Computed values

| Compound | Space group | Case | Method | Remark | Result |
|---|---|---|---|---|---|
| reaction MoCp(CO)2(NO)(g) + 4/3 O3(g) → Mo(s) + 7 CO(g) + 5/2 H2(g) + 1/2 N2(g) | - | - | RPBE//rev-vdW-DF2 | this method missed its lab check, putting depositions too far uphill | ΔE_elec of reaction -4.08 eV; Gibbs free energy change at 200 °C for gaseous reactants and products each at 1 bar -10.23 eV; Gibbs free energy change at 300 °C for gaseous reactants and products each at 1 bar -11.34 eV; Gibbs free energy change at 400 °C for gaseous reactants and products each at 1 bar -12.45 eV |
| parallel bilayer of ZrS2 on GaSe with its upper layer shifted 5/12 of the cell's long diagonal from AbbA AbC stacking | - | sites lettered from the bottom, anions in capitals, strained to a common lattice, AbbA BcA is at 1/3 | r²SCAN+rVV10 | not checked against measurements | stacking energy relative to AbbA BcA 9.16 meV per unit cell; interlayer gap Δz between the interfacial atomic planes 3.212 Å; electrostatic potential difference (vacuum above minus vacuum below) -62.0 mV |
| C at the Ru(0001)/TiN(111) coincidence interface with Ti-terminated TiN | - | area per solute 1.01 nm², supercell with 16:13 surface cells, rotation angle 13.9°, in-plane strains in TiN of 0.3% and 0.3% | r²SCAN | not checked against measurements; an idealized interface, with no sites tried inside the TiN | E_seg,min (from a bulk Ru interstitial site, negative if bound) -2.03 eV |
| sinoite (N2OSi2) | - | C-on-N substitution paired with a N-site vacancy, charge +3, spin 1/2, about C1 symmetry, nucleus: Si with 1 O at 1.61 Å and 3 N at 1.71 to 1.74 Å, 4.43 Å from the atom with the most spin | DD-PBE0 on HSE06 geometries | the isotropic part lacks core polarization | Si-29 contact hyperfine constant -4.87 MHz; b(²⁹Si) (A∥ = a + 2b) -0.63 MHz |
| gaseous C2F3Cl⁺ | - | doublet, cation of: chlorotrifluoroethylene | ωB97X-D3(BJ) | - | zero-point energy 0.576 eV; ω_min (harmonic) 122 cm-1; ω_max (harmonic) 1675 cm-1 |
| SiH3OH* dissociation to SiH3* + OH* on Si-terminated WSi2(112) (tetragonal phase) | - | - | harmonic transition-state theory on optB88-vdW//rev-vdW-DF2 | the same calculation in rev-vdW-DF2 missed its lab check on barriers | decadic logarithm of the forward rate coefficient in s⁻¹ at 200 °C 7.0; decadic logarithm of the forward rate coefficient in s⁻¹ at 300 °C 7.8; decadic logarithm of the forward rate coefficient in s⁻¹ at 400 °C 8.3; common logarithm of the rate constant of the back reaction in s⁻¹ per site, at 300 °C and unit coverages -1.6; log10 of the reactive uptake coefficient per gas-surface collision at T = 300 °C -3.7 |
| beta-Si3N4 | P63/m | C on N's site next to a vacancy of N, charge -1, spin 1/2, on the N site with 3 Si at a mean 1.73 Å and the N site with 3 Si at a mean 1.74 Å, about Cs symmetry, nucleus: N with 3 Si at 1.73 to 1.74 Å, 4.16 Å from the atom with the most spin, mean of 2 alike | HSE06 | - | local p-channel spin population (PAW-sphere projection) 0.002 electrons |
| a free-standing (10-10) film of 12 cation layers cut from α (corundum, R-3c) Al2O3 | - | indexed on a 4.8 × 4.8 × 13.0 Å cell, with 3 HF taken up on each face per 62 Å² cell | r²SCAN+rVV10 | not checked against measurements | surface formation energy (mean of both faces, relative to the crystal and free HF at 0 K) 0.60 J/m²; energy relative to bulk corundum (α phase, R-3c) and isolated HF at 0 K 96.9 meV per cation; mean HF uptake energy per molecule, relative to the adsorbate-free film (negative if downhill) -2.632 eV |
| Hf0.75Zr0.25O2, polar orthorhombic Pca21 structure, O sublattice 4.69% vacant with no charge compensation | - | σ = 0, Hf24Zr8O61 SQS (one configuration), homogeneous P reversal through Pbcm, O anions traversing the metal planes | r²SCAN+rVV10 | this method missed its lab check; real films switch at far lower fields | Ec (intrinsic, max. path slope, forward) 14.8 MV/cm; intrinsic coercive field from the maximum slope of the switching path, backward 13.7 MV/cm |
| solid NiCl2 | R-3m | etch reaction NiCl2(s) + 2 Hdmae(g) → Ni(dmae)2(g) + 2 HCl(g) (dmae = 2-dimethylaminoethoxide) | RPBE//r²SCAN+rVV10 | only r2SCAN+rVV10 has a lab check's verdict; another spin state is close in energy | net reaction energy per atom removed 1.26 eV |
| the reaction CH3C* → CH2C* + H* on N/Ti-terminated TiN(100) | - | - | harmonic transition-state theory on RPBE//rev-vdW-DF2 | the saddle has no imaginary mode on a rigid slab | decadic logarithm of the forward rate coefficient in s⁻¹ at 200 °C 1.9; decadic logarithm of the forward rate coefficient in s⁻¹ at 300 °C 3.6; decadic logarithm of the forward rate coefficient in s⁻¹ at 400 °C 4.9; common logarithm of the rate constant of the back reaction in s⁻¹ per site, at 300 °C and unit coverages 8.4 |
| monoclinic ZrO2 of space group P21/c doped with Y at a 12.5% cation-site fraction and F at a 6.25% anion-site fraction | - | zero external stress, random alloy modelled by one Zr28Y4O60F4 SQS | LDA | not checked against measurements | orientationally averaged ε∞ 5.00 |
| clean (110) surface of GaAs | - | reaction PH3(g) → PH2* + H* (dissociative adsorption; PH2 goes to the Ga atom and H to the As atom) at two top atoms that surface each other across a trough (bare Ga and bare As), lateral cell area of 1.35 nm² | r²SCAN+rVV10 | - | P–Ga distance for the bond formed in the reaction, in the product 2.35 Å; H–As distance for the bond formed in the reaction, in the product 1.51 Å |
| Al7InN8 | Cm, monoclinic | W in an interstitial position, ordered phase of the alloy | r²SCAN | this charge state isn't settled | Bader charge of the W atom in charge state +4 1.64 e; Bader charge of the W atom in charge state +3 1.36 e |
| wurtzite GaN | P63mc, hexagonal | Ge-on-Ga substitution paired with a Ga-site vacancy, charge 0, spin 1, about C1 symmetry, nucleus: N with 3 Ga at 1.92 to 1.93 Å, with the most spin | PBEsol on HSE06 geometries | - | isotropic hyperfine parameter A_iso of ¹⁴N 11.8 MHz; axial part b of the ¹⁴N hyperfine interaction (A∥ = a_iso + 2b) 14.8 MHz; ¹⁴N NQCC 2.53 MHz; spin-up minus spin-down electron count in the atom's Voronoi cell 0.657 electrons |
| amorphous In-Ga oxide (In:Ga = 2:1) | - | In atom (bonded to 4 O and 1 H; to 6 O without the defect; 1.83 Å from the defect) at interstitial H (charge -1; as H on metal; nearest metals Ga at 1.8 Å, In at 1.8 Å, In at 2.9 Å, Ga at 3.0 Å and Ga at 3.3 Å) | r²SCAN | such values missed their lab check, which had only other elements; a learned potential made the glass; usually not the lowest form at this charge | C_Q(¹¹⁵In) -192 MHz; electric field gradient asymmetry parameter 0.72 |
| ferroelectric LiO3Ta | - | Ru in an interstitial position, each chemical potential set to the energy per atom of the pure element | HSE06 | a lower state may be missing; an unsure finite-size correction; a hybrid suits this metal reservoir poorly; not checked against measurements | defect formation energy ΔHD,q (q = +5, EF = EV) -10.87 eV |
| a-InGaZnO4 (low density, 5.24 g/cc) | - | H atom (neighbours Zn at 1.60 Å (which has 3 O), Zn at 1.73 Å (4 O); nearest O at 2.53 and 2.55 Å) at interstitial H (charge -1; as H on metal; nearest metals Zn at 1.6 Å, Zn at 1.7 Å, Ga at 2.7 Å, Zn at 3.1 Å and In at 3.1 Å) | r²SCAN | such values missed their lab check, which had only other elements; a learned potential made the glass; usually not the lowest form at this charge | quadrupolar coupling C_Q(²H) 0.087 MHz; electric field gradient asymmetry parameter 0.03 |
| reaction MoH2(cyclo[CCHCHCHCH])(Cp)* → MoH2(Cp)* + cyclo[CCHCHCHCH]* on Si-terminated tetragonal MoSi2(112) | - | - | rev-vdW-DF2 | this method puts whole depositions too far uphill | ΔrE for separately adsorbed species -0.37 eV |
| reaction RuO(dmpd)* → RuO* + dmpd* on Ru(10-11) | - | dmpd: 2,4-dimethylpentadienyl | r²SCAN+rVV10//rev-vdW-DF2 | this method puts whole depositions too far uphill | ΔrE for separately adsorbed species -0.37 eV |
| gaseous Mn(MeCp) | - | name: (methylcyclopentadienyl)manganese | ωB97X-D3(BJ) | - | zero-point energy 3.033 eV |
| gas-phase dissociative electron attachment e⁻ + SiMe(CF3) → SiMe + CF3⁻ | - | - | CCSD(T)//ωB97X-D3(BJ) | not checked against measurements | thermochemical threshold Eth(0 K) 1.39 eV |
| gaseous RuI⁻ | - | quintet, anion of: ruthenium monoiodide | PBE0-D3(BJ)//ωB97X-D3(BJ) | the triplet is spin-contaminated, so the true gap may differ much | relative electronic energy of the triplet (quintet = 0) 0.29 eV |
| the aqueous cleavage of the Ge-Sn bond of GeH2(OH)-SnH3 (a cluster model of GeSn) by F⁻ | - | 3 further explicit waters, etchant at 1 mol/L, direct path with no adduct | LC-ωPBE-D3(BJ)/SMD//B3LYP-D4 | this method missed its lab check | Gibbs free energy of association of the separated reactants into the reactant complex at 25 °C 29.2 kJ mol⁻¹; TS1 Gibbs energy minus the sum of the isolated reactant Gibbs energies (Ge-F formation, Ge-Sn scission, T = 25 °C) 122.2 kJ mol⁻¹; intermediate free energy referenced to the free reactants (bond broken, entering group bonded to the centre, 25 °C) 111.4 kJ mol⁻¹; Gibbs free energy of TS2 (Ge–O bond formation with H transfer) relative to the separated reactants at 25 °C 141.4 kJ mol⁻¹; G_rel of the product complex (25 °C, reference: infinitely separated reactants) 56.6 kJ mol⁻¹ |
| the gas-phase dissociative electron attachment e⁻ + AlH2(AsH3) → AlH(AsH3) + H⁻ | - | - | CCSD(T)//ωB97X-D3(BJ) | not checked against measurements | thermochemical threshold Eth(0 K) 1.59 eV |
| Au3Cd | Pm-3m, cubic | - | r²SCAN + Boltzmann transport | this method missed its lab check | electron mean free path λ at 295 K, from the ρλ product and the phonon-limited resistivity 14.2 nm; λe (current-weighted, T = 295 K) 14.7 nm |
| SiBr3CH3 on the Si/Ti-terminated C54 TiSi2(131) surface (a < b < c setting) | - | - | detailed balance with unit sticking on optB88-vdW//rev-vdW-DF2 | the same calculation in rev-vdW-DF2 missed its lab check on binding energies | log₁₀ of the desorption rate coefficient in s⁻¹ at 200 °C 3.9; log₁₀ of the desorption rate coefficient in s⁻¹ at 300 °C 6.1; log₁₀ of the desorption rate coefficient in s⁻¹ at 400 °C 7.6 |
| F* on Rh(211) | - | - | r²SCAN+rVV10//rev-vdW-DF2 | the same calculation in rev-vdW-DF2 missed its lab check on binding energies; the slab's lower magnetic state isn't used | adsorption Gibbs free energy ΔG_ads(T, p) at T = 200 °C and p = 10 Pa, harmonic approximation -3.25 eV; adsorption Gibbs free energy ΔG_ads(T, p) at T = 300 °C and p = 10 Pa, harmonic approximation -3.04 eV; adsorption Gibbs free energy ΔG_ads(T, p) at T = 400 °C and p = 10 Pa, harmonic approximation -2.84 eV |
| EtSH adsorbed on fluorinated monoclinic HfO2(-111), with 18.3 F per nm² | - | molecular adsorption, coverage 0.76 nm⁻² | ωB97M-V//r²SCAN+rVV10 | not checked against measurements; the surface is metastable, as it has a lower form; a bond of the surface opens | adsorption energy (negative if bound) -0.93 eV |
| wurtzite GaN in which Mg replaces 8.33% of the cations and O replaces 8.33% of the anions | - | zero stress, one Ga44Mg4N44O4 special quasirandom structure (SQS), single-domain | r²SCAN | the same calculation in r2SCAN+rVV10 missed its lab check | piezoelectric strain constant d33 3.1 pm/V; piezoelectric strain constant d31 -1.6 pm/V; piezoelectric strain constant d15 -3.3 pm/V; effective piezoelectric coefficient d33,f of a clamped film along c 2.25 pm/V |
| wurtzite AlN co-doped with Li (2.08% of cation sites) and Hf (4.17% of cation sites) | - | zero stress, one Al45Hf2LiN48 special quasirandom structure (SQS), single-domain | r²SCAN | the same calculation in r2SCAN+rVV10 missed its lab check | piezoelectric strain constant d33 6.6 pm/V; piezoelectric strain constant d31 -2.6 pm/V; piezoelectric strain constant d15 -2.5 pm/V; effective piezoelectric coefficient d33,f of a clamped film along c 4.89 pm/V |
| gaseous ClF5 | - | name: chlorine pentafluoride | ωB97M-V without VV10//ωB97X-D3(BJ) | not checked against measurements | static electronic polarizability (αxx + αyy + αzz)/3 5.30 Å^3 |